Computed values

gallium(II) sulfide, two-dimensional (2D) nanosheet, +1% uniaxial strain in its plane, at right angles to a shortest lattice vector, other dimensions held
functional: RPBE
remark: without LO-TO splitting
highest optical phonon frequency at Γ: 344 cm^-1

PbLaLiP2 in Pmmm, orthorhombic
functional: PBEsol
remark: without LO-TO splitting
highest optical phonon frequency at Γ: 374 cm^-1

AlGa3N3P in P3m1, trigonal
functional: PET-MAD-S 1.6 (machine-learned potential)
remark: without LO-TO splitting
highest optical phonon frequency at Γ: 748 cm^-1

Ta2TiVB4 in P2/m
functional: PET-OMat-S (machine-learned potential)
remark: without LO-TO splitting
highest optical phonon frequency at Γ: 660 cm^-1